| Crystal | Space group | System | Method | Remark | Result |
|---|---|---|---|---|---|
| wurtzite BeSe | P63mc | +3% biaxial strain in the (11-20) plane | GFN1-xTB (tight binding) | - | energy relative to the unstrained structure 19.44 meV per atom; avg. in-plane stress (+ = tension) 5.805 GPa |
| ordered Cd0.8Hg0.2S | No. 119 | - | r²SCAN+SOC | - | average volume per atom 25.4 Å^3/atom |
| CrGe2 | No. 139 | same cell size and shape as CrSi2 | LDA | without LO-TO splitting | highest phonon wavenumber at q = 0 (without LO–TO splitting) 350 cm⁻¹ |
| Sc4Ba3O9 | No. 166 | - | PBEsol | - | hole effective mass (harmonic mean over directions) 1.199 m_e; Hill-averaged shear modulus GH 67.12 GPa; Hill-averaged Young's modulus 171.8 GPa; elastic stiffness constant C11 242.7 GPa; elastic stiffness constant C12 81.20 GPa; elastic stiffness constant C13 61.37 GPa |
| ordered GeS0.5Se0.5 | No. 141 | - | r²SCAN | - | average volume per atom 20.9 Å^3/atom |
| Ti4AuAg | P4/mmm | - | EAM (force field) | doubtful: it relaxed to a cell whose proportions differ from the given one's by over 8% | Hill-averaged shear modulus GH 28.42 GPa; Hill-averaged Young's modulus 78.14 GPa; elastic stiffness constant C11 161.1 GPa; elastic stiffness constant C12 57.47 GPa; elastic stiffness constant C13 93.36 GPa; elastic stiffness constant C33 125.4 GPa |
| Ba2LaRuO6 | R-3 | - | HSE06 | not the ground state | calculated energy band gap 2.24 eV |
| Sn3PdY2 | No. 8 | same cell size and shape as Ca2PdSn3 | PBEsol | doubtful: a control may not isolate what it is meant to, or may not be quite as described | density of states N(E) averaged over approximately EF ± 0.2 eV 0.513 states/eV per atom |
| Tl3Bi3Se2STe3 | No. 8 | - | HSE06 | - | calculated direct band gap 0.890 eV; hole effective mass (harmonic mean over directions) 0.229 m_e |
| Ga3AlO4F4 | No. 187 | - | HSE06 | - | elastic stiffness constant C33 420.4 GPa; elastic stiffness constant C44 55.19 GPa; Poisson's ratio (Voigt–Reuss–Hill average) 0.314; polycrystalline longitudinal sound velocity 7.601 km s⁻¹; transverse wave speed cT in a polycrystalline solid 3.956 km s⁻¹; θD from the mean sound velocity 586.5 K |
| AlZnAu2Li | No. 156 | - | HSE06 | without LO-TO splitting | highest phonon wavenumber at q = 0 (without LO–TO splitting) 418 cm⁻¹ |
| Ruddlesden-Popper barium orthostannate | No. 139 | +4.5% strain along [100], no Poisson relaxation | r²SCAN | - | energy relative to the unstrained structure 16.98 meV per atom; σ (uniaxial, tension positive) 7.225 GPa |
| MoTi3 | No. 71 | - | PBEsol | - | density of states N(E) averaged over approximately EF ± 0.2 eV 1.351 states/eV per atom; mean Fermi velocity ⟨vF⟩ 2.747 10⁵ m/s; Hill-averaged shear modulus GH 52.44 GPa; Hill-averaged Young's modulus 139.6 GPa; direction-averaged Drude plasma frequency 4.579 eV; orientationally averaged ρλ figure of merit 7.801 10⁻¹⁶ Ω m² |
| BaSrGa4 | F-43m | - | r²SCAN+D3(BJ) | - | average volume per atom 23.4 Å^3/atom |
| AgCu2AsTe4 | Pmn21 | - | r²SCAN | - | ΔHf -0.04 eV atom⁻¹ |
| RbPN2 | Fd-3m | - | GAM | - | bulk elastic modulus 177 GPa |